First-principles data

HSE06 predicts that MoPd8 intermetallic (space group I4/mmm, tetragonal) has a density of states within about 0.4 eV of the Fermi level of 0.554 states/eV per atom.
r2SCAN gives Hf substituting for Zr in Zr6GaBi (space group Pm-3) (1 in 24) a density of states within about 0.4 eV of the Fermi level of 1.141 states/eV per atom.
PBEsol gives a neutral silicon vacancy (V_Si) in scandium iron silicide (ScFe4Si2) (space group P42/mnm, tetragonal) (cell size N_atoms = 28) a density of states within about 0.4 eV of the Fermi level of 0.882 states/eV per atom, a spin polarisation near the Fermi level of -2.91 %, a net spin moment of the cell of 16.34 μB and a largest spin moment on one atom of 1.659 μB.
r2SCAN gives sodium at the molybdenum position (Na_Mo) in molybdenum aluminum carbide (Mo3Al2C) (space group P4132, cubic) (1 out of 12) a density of states within about 0.4 eV of the Fermi level of 0.504 states/eV per atom.
r2SCAN predicts that Si substituting for Bi (5-fold site) in BaRhPdBi2 (space group P-1) (1 in 12) has a density of states within about 0.4 eV of the Fermi level of 0.570 states/eV per atom.
HSE06 gives scandium at the hafnium position (Sc_Hf) in Hf2V3Fe intermetallic (space group R-3m, rhombohedral) (1 out of 8) a density of states within about 0.4 eV of the Fermi level of 0.772 states/eV per atom.
HSE06 predicts that SrPtAgGa2 intermetallic (space group Cmme, orthorhombic) has a density of states within about 0.4 eV of the Fermi level of 0.455 states/eV per atom.
HSE06 predicts that antimony at the phosphorus position (Sb_P) in tantalum rhodium phosphide (TaRhP) (space group Pnma, orthorhombic) (1 out of 8) has a density of states within about 0.4 eV of the Fermi level of 0.378 states/eV per atom.
HSE06 predicts that a neutral Bi-on-Sc antisite (site 3 of 3) in Sc4BiSe3 (space group Pmmm) (32-atom cell) has a density of states within about 0.4 eV of the Fermi level of 0.440 states/eV per atom.
r2SCAN+SOC predicts that RuLaAsO (space group P4/nmm, tetragonal) has a density of states within about 0.4 eV of the Fermi level of 0.289 states/eV per atom.
r2SCAN+D3(BJ) predicts that molybdenum nitride (Mo4N3) (space group Imm2, orthorhombic) has a density of states within about 0.4 eV of the Fermi level of 0.426 states/eV per atom.
HSEsol predicts that a neutral oxygen vacancy (V_O) in lead palladium oxide (PbPdO2) (space group Imma, orthorhombic) (cell size N_atoms = 32) (remark: doubtful: the average over energy may be far from the value at the Fermi level itself, and can even change the other way) has a density of states within about 0.4 eV of the Fermi level of 0.009 states/eV per atom.
PBEsol predicts that silver at the copper position (Ag_Cu) in barium palladium copper silicide (BaPdCuSi) (space group R3m, rhombohedral) (25% Ag-doped) has a density of states within about 0.4 eV of the Fermi level of 0.489 states/eV per atom.
PBEsol gives titanium at the zirconium position (Ti_Zr) in Zr2Fe2In intermetallic (space group P4/mbm, tetragonal) (1 out of 12) a density of states within about 0.4 eV of the Fermi level of 0.944 states/eV per atom, a spin polarisation near the Fermi level of -19.40 %, a net spin moment of the cell of 15.06 μB and a largest spin moment on one atom of 1.579 μB.
r2SCAN gives a neutral indium vacancy (V_In) (next to 12 In) in In7Al intermetallic (space group Fm-3m, cubic) (cell size N_atoms = 32) (remark: doubtful) a density of states within about 0.4 eV of the Fermi level of 0.526 states/eV per atom.
vdW-DF3-opt1 gives barium magnesium lanthanum selenide (Ba3MgLa3Se8) (space group R-3m, rhombohedral) a density of states within about 0.4 eV of the Fermi level of 0.248 states/eV per atom.
TASK gives strontium zinc aluminum silicide (Sr4Zn2AlSi5) (space group P-6m2, hexagonal) a density of states within about 0.4 eV of the Fermi level of 0.290 states/eV per atom.
r2SCAN gives nickel at the rhodium position (Ni_Rh) (site 1 of 2) in Rh2CoAl4 intermetallic (space group P4/mmm, tetragonal) (1 out of 8) a density of states within about 0.4 eV of the Fermi level of 0.344 states/eV per atom, a spin polarisation near the Fermi level of 32.67 %, a net spin moment of the cell of 3.25 μB and a largest spin moment on one atom of 1.038 μB.
r2SCAN+rVV10+SOC gives ZrAgZn2 intermetallic (space group Cmcm, orthorhombic) a density of states within about 0.4 eV of the Fermi level of 0.474 states/eV per atom.
SCAN+rVV10 predicts that manganese at the tantalum position (Mn_Ta) in tantalum silicide (TaSi2) (space group P3212, trigonal) (1 out of 9) has a density of states within about 0.4 eV of the Fermi level of 0.290 states/eV per atom.
SG4 predicts that a neutral indium-on-hafnium antisite (In_Hf) in HfAuIn intermetallic (space group I4/mmm, tetragonal) (cell size N_atoms = 30) has a density of states within about 0.4 eV of the Fermi level of 0.400 states/eV per atom.
r2SCAN predicts that a neutral F interstitial in ZnIn5Te8 (space group C2) (28-atom cell) has a density of states within about 0.4 eV of the Fermi level of 0.288 states/eV per atom.
MS1 predicts that Cd substituting for Cu (site 1 of 2) in NiCu3O6 (space group Cmmm) (1 in 9) has a density of states within about 0.4 eV of the Fermi level of 0.261 states/eV per atom, a spin polarisation near the Fermi level of -16.58 %, a net spin moment of the cell of 10.06 μB and a largest spin moment on one atom of 1.019 μB.
PBEsol predicts that vanadium at the tungsten position (6-fold site) in Mo4W2C5Si (space group P3m1, trigonal) (16.7% V-doped) has a density of states within about 0.4 eV of the Fermi level of 0.373 states/eV per atom.